Relaxed structures from a DFT study of these cases:
- an O dangling bond (backed by one Al) with F in place of the O near the interface of amorphous Al2O3 on monolayer WSe2
- an O dangling bond (backed by one Al) near the interface of amorphous Al2O3 on monolayer WSe2

They can include metastable forms and reference structures, such as a clean host or a free molecule. Learned potentials proposed many of the starting structures, and made any amorphous part.

A periodic cell (Al64FH7O99Se32W16), relaxed in r2SCAN+rVV10:
219
Lattice="13.1978 0 0 0 11.4296 0 0 0 19.3007" pbc="T T T"
Se 0.61 0.746 1.618
Se 3.898 0.758 1.579
Se 7.21 0.769 1.589
Se 10.506 0.775 1.62
Se 2.241 3.608 1.59
Se 5.553 3.604 1.592
Se 8.844 3.627 1.632
Se 3.898 6.449 1.557
Se 0.582 6.466 1.596
Se 7.212 6.459 1.576
Se 10.502 6.489 1.63
Se 2.241 9.324 1.569
Se 5.55 9.332 1.554
Se 8.859 9.338 1.579
Se 12.145 9.341 1.594
Se 12.128 3.654 1.669
W 2.252 5.516 3.247
W 5.549 5.519 3.244
W 0.598 8.373 3.25
W 3.903 8.357 3.214
W 7.194 8.374 3.226
W 5.551 11.234 3.24
W 0.609 2.666 3.281
W 3.896 2.66 3.257
W 7.198 2.663 3.276
W 10.488 2.673 3.301
W 8.845 5.532 3.283
W 12.147 5.545 3.304
W 10.499 8.393 3.269
W 2.265 11.226 3.253
W 8.845 11.233 3.262
W 12.158 11.235 3.277
Se 7.189 0.748 4.927
Se 0.625 0.754 4.92
Se 3.91 0.753 4.921
Se 10.493 0.751 4.94
Se 2.26 3.623 4.936
Se 5.539 3.621 4.928
Se 0.618 6.474 4.933
Se 3.902 6.468 4.902
Se 7.181 6.489 4.918
Se 2.274 9.301 4.892
Se 5.533 9.317 4.883
Se 8.823 9.318 4.905
Se 12.158 9.332 4.933
Se 8.832 3.625 4.961
Se 12.155 3.623 4.963
Se 10.491 6.502 4.951
H 1.453 8.155 7.137
H 1.736 11.186 7.13
H 9.563 6.286 7.445
O 12.362 0.627 7.677
H 7.469 8.538 7.732
O 6.987 9.382 7.789
O 9.721 10.306 7.756
O 1.5 10.548 7.816
O 1.417 2.239 7.9
O 9.473 5.473 7.948
Al 10.641 0.44 8.03
O 1.35 7.69 7.98
O 6.884 6.161 8.14
O 4.242 7.537 8.098
O 9.114 1.172 8.222
O 6.63 0.482 8.31
O 11.674 3.276 8.349
O 7.085 3.424 8.315
O 12.054 6.043 8.338
O 12.156 9.013 8.338
O 4.297 1.96 8.39
Al 12.986 2.208 8.446
Al 8.047 10.915 8.366
O 4.404 4.761 8.515
Al 5.339 8.963 8.482
O 4.236 10.328 8.601
Al 13.018 10.608 8.601
Al 5.388 3.322 8.691
Al 12.888 7.434 8.714
Al 10.938 4.782 8.836
Al 7.956 4.994 8.815
Al 5.375 6.334 8.885
Al 5.066 0.44 8.979
Al 2.75 7.364 9.022
Al 10.584 9.48 9.045
Al 2.625 2.038 9.067
Al 8.272 2.37 9.109
Al 2.466 10.305 9.376
O 9.329 3.735 9.539
O 11.368 11.062 9.641
O 2.298 5.88 9.825
O 5.942 8.043 9.825
O 9.786 8.236 9.886
O 2.716 0.507 10.014
O 0.741 10.114 10.035
O 8.376 10.505 10.104
O 13.165 1.756 10.218
Al 3.597 4.646 10.169
O 2.903 8.692 10.212
O 2.473 3.219 10.41
O 5.294 3.398 10.518
O 0.112 7.45 10.473
O 7.742 1.763 10.646
O 4.91 5.937 10.639
O 5.11 0.636 10.723
O 7.603 5.045 10.663
O 10.655 5.532 10.66
Al 11.961 0.744 11.143
Al 1.01 6 11.104
Al 8.537 8.982 11.121
Al 9.241 4.46 11.24
O 0.062 4.479 11.259
Al 10.706 7.279 11.293
Al 8.565 0.303 11.446
Al 13.188 9.232 11.39
Al 6.144 1.827 11.542
Al 0.908 2.817 11.492
Al 5.759 7.689 11.503
Al 6.018 4.766 11.577
Al 3.531 0.614 11.661
O 10.248 0.948 11.661
O 11.467 8.878 11.727
O 9.084 7.473 11.977
Al 2.997 8.673 12.004
O 6.907 8.952 12.027
O 10.447 3.493 12.162
Al 11.73 4.745 12.181
O 12.647 10.859 12.241
O 3.619 10.364 12.399
O 1.888 1.01 12.545
O 2.039 6.228 12.461
O 9.084 10.109 12.493
O 7.069 0.447 12.56
O 12.574 1.874 12.643
O 6.608 3.305 12.637
O 6.448 6.374 12.635
O 4.392 7.809 12.637
O 1.318 8.881 12.557
O 11.667 6.494 12.677
O 4.327 1.899 12.788
O 1.808 3.472 13.044
O 4.525 4.784 13.02
O 8.754 5.124 13.135
Al 10.839 10.016 13.09
Al 10.602 1.944 13.227
Al 8.108 6.762 13.164
Al 0.332 0.521 13.474
Al 7.386 9.679 13.61
Al 2.649 5.129 13.696
O 8.743 2.222 13.786
O 12.233 4.318 13.836
Al 5.012 6.488 13.804
Al 2.754 1.972 13.886
Al 5.208 3.227 13.909
Al 7.945 3.78 13.871
O 10.834 0.101 14.061
Al 7.524 1.017 14.144
Al 3.975 10.393 14.129
Al 11.831 7.086 14.312
Al 1.202 8.994 14.299
Al 0.5 3.567 14.355
O 7.913 8.055 14.354
O 10.992 8.706 14.395
O 5.61 9.984 14.62
O 0.514 10.573 14.711
O 3.574 6.216 14.827
O 2.907 9.122 14.847
O 7.961 10.896 14.8
O 3.363 0.476 14.86
O 6.16 1.828 14.93
O 0.974 1.888 14.85
O 3.682 3.214 14.942
O 6.565 4.328 14.855
O 11.008 2.347 14.977
O 1.433 4.916 15.021
O 0.238 7.666 14.954
Al 11.246 4.083 15.34
O 5.856 6.981 15.442
O 11.146 5.974 15.532
Al 10.687 0.683 15.747
O 9.464 4.209 15.959
Al 7.58 7.667 16.09
Al 10.6 8.966 16.144
O 12.823 3.641 16.254
Al 4.41 6.46 16.339
O 9.005 1.235 16.433
Al 5.803 10.177 16.402
O 9.434 7.731 16.545
Al 0.234 10.61 16.544
Al 3.258 0.544 16.634
O 12.296 0.572 16.555
Al 6.635 4.724 16.557
O 9.97 10.505 16.552
Al 8.279 10.944 16.553
Al 6.118 1.794 16.705
Al 0.363 1.902 16.666
Al 3.642 3.494 16.7
Al 0.925 4.837 16.7
Al 9.659 5.961 16.668
Al 3.065 8.991 16.668
Al 0.234 7.831 16.787
O 7.213 9.245 16.829
O 7.776 6.008 16.857
O 12.193 9.095 16.9
Al 9.005 2.857 17.039
O 4.856 4.817 16.985
O 1.382 9.21 17.007
O 4.109 10.415 16.965
O 6.634 0.182 17.087
O 1.56 0.524 17.075
O 4.369 1.898 17.159
O 7.186 3.138 17.261
O 2.027 3.582 17.309
O 3.795 7.642 17.369
O 0.554 6.313 17.469
O 10.286 2.872 18.241
F 10.315 5.534 18.177
O 12.897 2.201 18.416
H 11.905 2.386 18.38
H 10.444 3.799 18.496
H 0.105 2.914 18.928

A periodic cell (Al64FH7O99Se32W16), relaxed in r2SCAN+rVV10:
219
Lattice="13.1978 0 0 0 11.4296 0 0 0 19.3007" pbc="T T T"
Se 3.964 6.575 1.538
Se 2.306 9.457 1.547
Se 5.615 9.461 1.53
Se 0.678 0.873 1.609
Se 3.961 0.888 1.56
Se 7.275 0.898 1.565
Se 10.572 0.899 1.603
Se 2.305 3.734 1.573
Se 5.617 3.732 1.573
Se 8.91 3.756 1.616
Se 12.196 3.779 1.647
Se 0.649 6.596 1.585
Se 7.278 6.584 1.555
Se 10.569 6.615 1.608
Se 8.925 9.463 1.558
Se 12.21 9.47 1.576
W 3.96 2.788 3.24
W 2.323 5.641 3.23
W 5.616 5.646 3.225
W 0.667 8.51 3.232
W 3.967 8.488 3.19
W 7.258 8.501 3.202
W 2.333 11.352 3.238
W 5.616 11.363 3.216
W 8.908 11.361 3.24
W 0.674 2.794 3.268
W 7.261 2.789 3.256
W 10.553 2.797 3.283
W 8.912 5.66 3.265
W 12.208 5.67 3.286
W 10.564 8.518 3.25
W 12.221 11.361 3.263
Se 0.688 0.879 4.909
Se 3.978 0.879 4.903
Se 7.253 0.874 4.907
Se 10.551 0.874 4.924
Se 2.326 3.748 4.922
Se 5.605 3.748 4.909
Se 8.896 3.75 4.941
Se 12.218 3.749 4.947
Se 0.688 6.607 4.904
Se 3.971 6.599 4.88
Se 7.247 6.619 4.899
Se 10.553 6.628 4.937
Se 2.345 9.431 4.876
Se 5.598 9.446 4.859
Se 8.883 9.445 4.881
Se 12.223 9.459 4.918
H 1.411 7.622 7.036
H 1.712 11.169 7.128
H 9.545 6.246 7.44
O 12.342 0.584 7.677
H 7.446 8.488 7.739
O 6.966 9.335 7.789
O 9.703 10.273 7.761
O 1.479 10.535 7.817
O 1.397 2.218 7.905
O 9.453 5.433 7.942
Al 10.624 0.407 8.049
O 1.324 7.628 8.002
O 6.861 6.119 8.135
O 4.216 7.491 8.11
O 9.092 1.134 8.226
O 6.607 0.438 8.303
O 11.645 3.224 8.344
O 7.063 3.383 8.317
O 12.035 5.994 8.337
O 12.128 8.964 8.342
O 4.275 1.919 8.394
Al 12.966 2.166 8.447
Al 8.025 10.874 8.366
O 4.382 4.719 8.522
Al 5.317 8.92 8.487
O 4.216 10.285 8.602
Al 13 10.557 8.587
Al 5.366 3.28 8.694
Al 12.86 7.386 8.729
Al 10.915 4.735 8.833
Al 7.935 4.955 8.812
Al 5.354 6.289 8.887
Al 5.045 0.397 8.979
Al 2.728 7.314 9.042
Al 10.561 9.441 9.049
Al 2.602 1.996 9.072
Al 8.25 2.331 9.112
Al 2.441 10.262 9.365
O 9.308 3.697 9.538
O 11.347 11.023 9.645
O 5.927 8.003 9.827
O 2.293 5.831 9.859
O 9.761 8.198 9.89
O 2.692 0.463 10.016
O 0.716 10.063 10.027
O 8.348 10.464 10.106
O 13.142 1.718 10.221
Al 3.588 4.593 10.186
O 2.877 8.653 10.215
O 2.456 3.17 10.422
O 5.268 3.361 10.522
O 0.094 7.406 10.481
O 7.717 1.724 10.647
O 4.9 5.899 10.644
O 5.087 0.597 10.723
O 7.583 5.006 10.662
O 10.633 5.493 10.66
Al 11.939 0.702 11.144
Al 0.991 5.957 11.119
Al 8.508 8.941 11.123
Al 9.22 4.422 11.24
O 0.04 4.436 11.264
Al 10.679 7.239 11.298
Al 8.54 0.262 11.448
Al 13.166 9.194 11.39
Al 6.12 1.785 11.547
Al 0.886 2.773 11.497
Al 5.734 7.641 11.503
Al 6.003 4.727 11.581
Al 3.506 0.573 11.661
O 10.224 0.907 11.661
O 11.444 8.837 11.731
O 9.057 7.432 11.98
Al 2.974 8.639 12.006
O 6.88 8.908 12.033
O 10.423 3.453 12.163
Al 11.707 4.705 12.183
O 12.628 10.819 12.24
O 3.599 10.326 12.404
O 1.863 0.97 12.548
O 2.001 6.192 12.486
O 9.057 10.067 12.494
O 7.044 0.408 12.561
O 12.549 1.832 12.647
O 6.583 3.265 12.639
O 6.424 6.331 12.642
O 4.365 7.765 12.637
O 1.296 8.845 12.559
O 11.638 6.452 12.682
O 4.303 1.858 12.791
O 4.496 4.743 13.021
O 1.782 3.431 13.052
O 8.731 5.083 13.138
Al 10.81 9.971 13.093
Al 10.579 1.902 13.226
Al 8.084 6.721 13.169
Al 0.307 0.479 13.477
Al 7.357 9.635 13.615
Al 2.621 5.087 13.706
O 8.718 2.182 13.787
O 12.207 4.277 13.84
Al 4.984 6.446 13.807
Al 2.728 1.931 13.89
Al 5.181 3.186 13.911
Al 7.92 3.739 13.874
O 10.81 0.058 14.061
Al 7.499 0.976 14.147
Al 3.949 10.354 14.134
Al 11.805 7.043 14.317
Al 1.177 8.95 14.301
Al 0.473 3.524 14.361
O 7.888 8.014 14.36
O 10.963 8.662 14.399
O 5.583 9.942 14.626
O 0.488 10.53 14.714
O 3.549 6.175 14.833
O 7.934 10.854 14.802
O 3.335 0.436 14.866
O 0.946 1.845 14.856
O 6.134 1.787 14.932
O 3.656 3.174 14.946
O 6.538 4.287 14.857
O 2.881 9.081 14.851
O 10.981 2.306 14.979
O 1.408 4.871 15.032
O 0.212 7.624 14.959
Al 11.218 4.042 15.342
O 5.83 6.939 15.447
O 11.119 5.933 15.54
Al 10.659 0.64 15.747
O 9.437 4.169 15.961
Al 7.553 7.625 16.095
Al 10.572 8.923 16.148
O 12.793 3.599 16.258
Al 4.384 6.419 16.344
O 8.978 1.193 16.433
Al 5.774 10.135 16.409
Al 0.206 10.567 16.547
Al 3.227 0.503 16.639
O 12.267 0.528 16.556
Al 6.605 4.684 16.559
O 9.406 7.689 16.551
O 9.942 10.463 16.553
Al 8.251 10.902 16.555
Al 6.088 1.752 16.706
Al 0.331 1.86 16.674
Al 3.612 3.452 16.703
Al 0.895 4.793 16.708
Al 9.631 5.919 16.676
Al 3.037 8.95 16.671
Al 0.206 7.787 16.791
O 7.186 9.204 16.834
O 7.748 5.965 16.863
O 12.165 9.051 16.904
Al 8.973 2.815 17.036
O 4.827 4.775 16.989
O 1.354 9.167 17.012
O 4.08 10.375 16.97
O 6.607 0.141 17.09
O 1.529 0.482 17.083
O 4.34 1.857 17.161
O 7.157 3.096 17.262
O 1.996 3.534 17.315
O 3.77 7.603 17.373
O 0.524 6.269 17.475
O 10.252 2.835 18.239
F 10.279 5.495 18.191
O 12.838 2.163 18.416
H 11.842 2.341 18.365
H 10.41 3.763 18.493
H 0.024 2.893 18.922

A periodic cell (Al64FH7O99Se32W16), relaxed in HSE06+D3(BJ):
219
Lattice="13.1978 0 0 0 11.4296 0 0 0 19.3007" pbc="T T T"
Se 3.851 0.678 1.633
Se 7.159 0.686 1.648
Se 2.194 3.528 1.641
Se 5.506 3.523 1.648
Se 0.532 6.382 1.645
Se 3.85 6.37 1.613
Se 7.16 6.378 1.633
Se 2.193 9.243 1.623
Se 5.501 9.251 1.615
Se 8.806 9.257 1.635
Se 12.093 9.259 1.642
Se 0.557 0.669 1.661
Se 10.452 0.693 1.672
Se 8.793 3.542 1.683
Se 12.079 3.567 1.714
Se 10.45 6.403 1.679
W 0.56 2.585 3.315
W 3.846 2.579 3.296
W 7.149 2.581 3.319
W 10.439 2.592 3.337
W 2.202 5.436 3.284
W 5.499 5.437 3.287
W 8.795 5.447 3.322
W 12.098 5.46 3.337
W 0.547 8.29 3.285
W 3.852 8.277 3.258
W 7.145 8.292 3.272
W 10.448 8.31 3.305
W 2.213 11.146 3.288
W 5.5 11.152 3.285
W 8.795 11.152 3.306
W 12.108 11.153 3.311
Se 0.575 0.674 4.938
Se 3.856 0.672 4.946
Se 3.849 6.386 4.93
Se 7.132 6.405 4.945
Se 2.218 9.223 4.915
Se 5.482 9.234 4.915
Se 8.779 9.235 4.935
Se 7.14 0.666 4.956
Se 10.448 0.672 4.962
Se 2.209 3.544 4.958
Se 5.488 3.539 4.954
Se 8.785 3.543 4.986
Se 12.107 3.541 4.981
Se 0.568 6.393 4.955
Se 10.442 6.42 4.969
Se 12.108 9.249 4.951
H 1.465 8.16 7.134
H 1.728 11.211 7.136
H 9.56 6.291 7.448
O 12.357 0.66 7.691
H 7.464 8.57 7.742
O 6.982 9.408 7.807
O 9.724 10.319 7.767
O 1.499 10.577 7.823
O 1.418 2.256 7.911
Al 10.643 0.446 8.032
O 9.475 5.489 7.961
O 1.357 7.708 7.979
O 4.244 7.55 8.095
O 9.126 1.189 8.223
O 6.889 6.17 8.157
O 6.641 0.503 8.326
O 7.096 3.437 8.318
O 12.042 6.098 8.343
O 12.168 9.048 8.348
O 4.307 1.979 8.386
O 11.707 3.331 8.364
Al 8.054 10.937 8.381
Al 12.99 2.239 8.457
O 4.413 4.772 8.509
Al 5.333 8.979 8.482
O 4.243 10.35 8.598
Al 13.022 10.642 8.613
Al 5.4 3.338 8.691
Al 12.898 7.468 8.72
Al 10.951 4.821 8.841
Al 7.961 5.005 8.825
Al 5.378 6.349 8.888
Al 5.072 0.46 8.979
Al 2.755 7.387 9.022
Al 2.636 2.061 9.063
Al 8.285 2.388 9.108
Al 10.597 9.506 9.056
Al 2.472 10.332 9.371
O 9.337 3.753 9.545
O 11.377 11.086 9.645
O 2.309 5.902 9.819
O 5.926 8.056 9.821
O 9.812 8.262 9.899
O 2.734 0.531 10.007
O 0.752 10.145 10.038
O 8.406 10.522 10.109
O 13.173 1.781 10.223
Al 3.604 4.666 10.155
O 2.91 8.722 10.201
O 2.484 3.243 10.401
O 5.31 3.407 10.509
O 0.134 7.472 10.472
O 7.763 1.774 10.64
O 4.914 5.94 10.63
O 5.121 0.656 10.721
O 7.614 5.056 10.664
O 10.668 5.554 10.663
Al 11.975 0.77 11.149
Al 1.027 6.019 11.103
Al 8.575 9.006 11.128
Al 9.255 4.485 11.238
O 0.077 4.501 11.259
Al 10.726 7.3 11.298
Al 8.588 0.324 11.442
Al 0.008 9.255 11.384
Al 6.166 1.842 11.522
Al 0.921 2.839 11.486
Al 5.779 7.718 11.497
Al 6.023 4.779 11.562
Al 3.544 0.643 11.652
O 10.264 0.975 11.66
O 11.492 8.897 11.73
O 9.107 7.493 11.978
Al 3.017 8.71 11.99
O 6.938 8.971 12.008
O 10.458 3.521 12.165
Al 11.745 4.765 12.178
O 12.657 10.88 12.238
O 3.632 10.395 12.385
O 7.09 0.462 12.543
O 1.898 1.038 12.528
O 2.059 6.231 12.451
O 1.34 8.902 12.542
O 9.11 10.133 12.49
O 12.587 1.894 12.636
O 6.615 3.312 12.615
O 6.456 6.399 12.611
O 4.406 7.835 12.614
O 11.684 6.511 12.672
O 4.332 1.921 12.775
O 1.822 3.489 13.033
O 4.547 4.798 13.001
O 8.751 5.145 13.117
Al 8.111 6.783 13.144
Al 10.866 10.045 13.082
Al 10.618 1.969 13.22
Al 0.349 0.55 13.459
Al 7.407 9.706 13.589
Al 2.667 5.14 13.682
O 8.754 2.246 13.774
Al 7.944 3.793 13.831
O 12.251 4.332 13.828
Al 5.022 6.501 13.775
Al 2.766 1.998 13.865
Al 5.218 3.241 13.885
O 10.851 0.129 14.047
Al 7.535 1.042 14.121
Al 3.99 10.426 14.109
Al 0.518 3.587 14.344
Al 11.846 7.116 14.299
O 7.923 8.08 14.327
Al 1.221 9.024 14.281
O 11.014 8.735 14.382
O 5.625 10.02 14.587
O 0.535 10.601 14.687
O 3.374 0.505 14.835
O 0.986 1.908 14.831
O 6.581 4.34 14.823
O 3.595 6.231 14.802
O 2.925 9.152 14.816
O 7.972 10.925 14.779
O 6.173 1.849 14.903
O 3.696 3.238 14.919
O 0.253 7.699 14.928
O 11.023 2.37 14.969
O 1.452 4.933 15.003
Al 11.268 4.107 15.329
O 5.877 6.992 15.405
O 11.167 6 15.513
Al 10.7 0.705 15.729
O 9.507 4.235 15.965
Al 7.6 7.694 16.058
Al 10.62 8.992 16.125
O 12.854 3.657 16.239
Al 4.437 6.482 16.306
O 9.031 1.257 16.424
Al 5.825 10.213 16.362
O 12.311 0.585 16.531
Al 6.66 4.75 16.516
O 9.452 7.757 16.513
O 9.983 10.527 16.529
Al 0.255 10.632 16.513
Al 8.296 10.972 16.525
Al 3.273 0.575 16.603
Al 0.363 1.912 16.637
Al 9.682 5.988 16.649
Al 3.089 9.019 16.631
Al 6.138 1.822 16.674
Al 3.67 3.525 16.674
Al 0.954 4.862 16.682
O 7.798 6.034 16.815
Al 0.255 7.858 16.756
O 7.225 9.272 16.794
O 12.216 9.121 16.878
O 4.129 10.447 16.924
O 1.575 0.553 17.047
Al 9.028 2.88 17.024
O 4.888 4.844 16.953
O 1.405 9.235 16.968
O 6.654 0.211 17.058
O 4.389 1.924 17.127
O 7.207 3.164 17.224
O 2.075 3.645 17.305
O 3.824 7.673 17.322
O 0.574 6.343 17.432
F 10.324 5.588 18.167
O 10.275 2.904 18.256
O 12.914 2.214 18.401
H 11.934 2.413 18.387
H 10.428 3.829 18.502
H 0.145 2.891 18.935

A periodic cell (Al64H8O100Se32W16), relaxed in r2SCAN+rVV10:
220
Lattice="13.1978 0 0 0 11.4296 0 0 0 19.3007" pbc="T T T"
Se 5.54 9.396 1.547
Se 0.602 0.809 1.615
Se 3.887 0.822 1.573
Se 7.199 0.832 1.58
Se 10.496 0.836 1.612
Se 2.23 3.67 1.585
Se 5.542 3.668 1.584
Se 8.836 3.691 1.618
Se 0.572 6.53 1.593
Se 3.887 6.511 1.551
Se 7.2 6.522 1.569
Se 10.486 6.558 1.629
Se 2.23 9.388 1.563
Se 8.848 9.401 1.574
Se 12.133 9.404 1.589
Se 12.12 3.713 1.656
W 2.242 5.578 3.241
W 5.538 5.582 3.237
W 0.587 8.438 3.244
W 3.893 8.42 3.207
W 7.183 8.437 3.219
W 2.256 11.288 3.249
W 5.54 11.298 3.232
W 0.599 2.729 3.276
W 3.885 2.724 3.251
W 7.189 2.727 3.266
W 10.478 2.736 3.29
W 8.833 5.593 3.276
W 12.133 5.605 3.295
W 10.487 8.459 3.268
W 8.834 11.298 3.255
W 12.148 11.298 3.271
Se 0.615 0.817 4.917
Se 3.901 0.816 4.916
Se 7.178 0.813 4.92
Se 10.482 0.815 4.933
Se 2.249 3.686 4.932
Se 5.531 3.683 4.92
Se 0.605 6.536 4.923
Se 3.891 6.531 4.895
Se 7.17 6.552 4.911
Se 10.478 6.564 4.946
Se 2.265 9.362 4.886
Se 5.522 9.38 4.877
Se 8.809 9.384 4.9
Se 12.149 9.397 4.93
Se 8.822 3.686 4.952
Se 12.143 3.686 4.955
H 1.47 8.091 7.122
H 1.743 11.184 7.137
H 9.569 6.263 7.441
O 12.367 0.609 7.678
H 7.473 8.518 7.731
O 6.991 9.363 7.787
O 9.729 10.288 7.758
O 1.508 10.54 7.818
O 1.425 2.225 7.904
O 9.479 5.449 7.943
Al 10.647 0.422 8.038
O 1.362 7.671 7.987
O 6.891 6.14 8.14
O 4.25 7.519 8.106
O 9.118 1.151 8.224
O 6.636 0.464 8.313
O 11.679 3.253 8.349
O 7.088 3.404 8.317
O 12.059 6.024 8.34
O 12.163 8.991 8.338
O 4.303 1.944 8.397
Al 12.993 2.188 8.449
Al 8.052 10.895 8.366
O 4.411 4.745 8.526
Al 5.346 8.947 8.489
O 4.244 10.312 8.608
Al 13.024 10.588 8.599
Al 5.393 3.306 8.699
Al 12.898 7.412 8.713
Al 10.942 4.76 8.834
Al 7.962 4.973 8.815
Al 5.385 6.316 8.891
Al 5.073 0.424 8.986
Al 2.759 7.345 9.033
Al 10.591 9.457 9.045
Al 2.631 2.021 9.074
Al 8.273 2.348 9.11
Al 2.472 10.288 9.377
O 9.33 3.713 9.538
O 11.375 11.041 9.641
O 2.312 5.861 9.839
O 5.955 8.025 9.828
O 9.781 8.213 9.878
O 2.721 0.49 10.02
O 0.747 10.095 10.034
O 8.374 10.485 10.105
O 13.173 1.735 10.22
Al 3.61 4.625 10.184
O 2.913 8.677 10.218
O 2.483 3.199 10.421
O 5.297 3.385 10.528
O 0.129 7.431 10.469
O 7.745 1.746 10.649
O 4.924 5.924 10.649
O 5.115 0.624 10.731
O 7.608 5.027 10.663
O 10.656 5.508 10.655
Al 11.966 0.723 11.142
Al 1.018 5.98 11.112
Al 8.535 8.961 11.119
Al 9.242 4.436 11.242
O 0.073 4.455 11.257
Al 10.706 7.256 11.281
Al 8.565 0.282 11.448
Al 13.194 9.208 11.383
Al 0.916 2.794 11.499
Al 5.761 7.661 11.505
Al 6.152 1.812 11.552
Al 6.031 4.747 11.588
Al 3.535 0.601 11.666
O 10.25 0.923 11.656
O 11.469 8.858 11.707
O 9.091 7.455 11.978
Al 3.005 8.659 12.008
O 6.908 8.927 12.03
O 10.453 3.47 12.157
Al 11.737 4.721 12.171
O 12.646 10.833 12.243
O 3.62 10.351 12.407
O 1.887 1 12.547
O 2.04 6.21 12.473
O 9.084 10.088 12.489
O 7.07 0.43 12.563
O 12.572 1.847 12.64
O 6.455 6.354 12.645
O 4.397 7.79 12.645
O 1.322 8.863 12.554
O 6.615 3.289 12.65
O 11.687 6.475 12.654
O 4.327 1.884 12.799
O 4.529 4.767 13.028
O 1.812 3.458 13.059
O 8.762 5.103 13.129
Al 10.843 10.002 13.072
Al 10.605 1.92 13.221
Al 8.118 6.741 13.167
Al 0.332 0.503 13.474
Al 7.386 9.653 13.612
Al 2.655 5.114 13.707
O 8.748 2.199 13.78
O 12.237 4.288 13.826
Al 5.021 6.468 13.814
Al 2.757 1.959 13.894
Al 5.215 3.213 13.92
Al 7.968 3.766 13.901
O 10.828 0.08 14.053
Al 7.527 0.999 14.149
Al 3.971 10.379 14.137
Al 11.831 7.071 14.287
Al 1.201 8.976 14.293
Al 0.504 3.558 14.368
O 7.915 8.032 14.359
O 10.996 8.691 14.376
O 5.601 9.959 14.63
O 0.514 10.553 14.71
O 3.585 6.198 14.838
O 7.952 10.87 14.799
O 3.356 0.461 14.869
O 6.161 1.811 14.936
O 0.965 1.87 14.855
O 6.573 4.316 14.867
O 0.237 7.647 14.948
O 2.901 9.104 14.85
O 11.008 2.324 14.978
O 3.683 3.203 14.955
O 1.43 4.916 15.032
Al 11.235 4.065 15.323
O 11.124 5.951 15.473
O 5.867 6.96 15.463
Al 10.667 0.657 15.737
O 9.432 4.18 15.921
Al 7.59 7.642 16.1
Al 10.591 8.951 16.122
O 12.826 3.62 16.244
O 8.985 1.209 16.414
Al 4.418 6.438 16.352
Al 5.793 10.152 16.41
O 12.274 0.533 16.546
O 9.439 7.711 16.534
O 9.957 10.484 16.546
Al 0.223 10.584 16.541
Al 3.243 0.528 16.643
Al 6.649 4.707 16.571
Al 8.265 10.917 16.552
Al 6.11 1.772 16.711
Al 0.314 1.865 16.654
Al 3.648 3.49 16.715
Al 0.913 4.827 16.707
Al 9.684 5.938 16.672
Al 3.055 8.969 16.669
Al 0.213 7.816 16.773
O 7.21 9.223 16.834
O 7.797 5.984 16.89
O 12.18 9.08 16.887
Al 8.997 2.829 17.024
O 4.873 4.802 16.999
O 1.37 9.18 17.011
O 4.096 10.394 16.972
O 6.622 0.158 17.091
O 1.539 0.51 17.077
O 4.358 1.881 17.166
O 7.182 3.112 17.268
O 2.052 3.64 17.349
O 3.765 7.61 17.372
O 0.4 6.277 17.472
O 10.534 5.47 18.142
O 10.274 2.863 18.221
H 11.439 5.8 18.206
O 12.842 2.183 18.398
H 11.843 2.379 18.357
H 10.464 3.823 18.391
H 0.052 2.89 18.917
